DFT results

Task: estimate the r2SCAN meta-GGA result for pseudowollastonite-type BaGeO3.
Answer: elongation of the equilibrium crystal habit 1.44, flatness of the Wulff construction 1.08, Wulff area ratio A_{hkl}/A_total for the dominant form 25 %, area-weighted mean surface energy from the Wulff construction 0.624 J/m², 5 nm particle formation energy -2.406 eV/atom and Wadell sphericity of the Wulff polyhedron 0.90